First-principles data

Crystal, Space group, Functional, Result
FeCaOSe, Pnma, DFT (r2SCAN), B/G 2.10; compressional wave velocity 5.00 km s⁻¹; vt 2.70 km s⁻¹; average sound velocity 3.01 km s⁻¹; Debye temperature θD 337 K; minimum lattice thermal conductivity κ_min 0.82 W m⁻¹ K⁻¹
Au₆RhMg₅, Immm, DFT (r2SCAN), elastic stiffness constant C44 61.5 GPa; elastic stiffness constant C55 16.9 GPa; elastic stiffness constant C66 64.0 GPa
MnMgTl₂Cl₆, P2₁/c, r2SCAN+U+rVV10, computed energy gap 4.46 eV
Fe₄ZrHf, F4̄3m, DFT (r2SCAN), unscreened Drude plasma energy 3.83 eV; lowest plasmon energy ħω_pl 17.76 eV; αs (opaque sample) 41 %; fraction of daylight transmitted by a 10-nm-thick film 16 %; average interband ε₂ between 800 and 2500 nm 33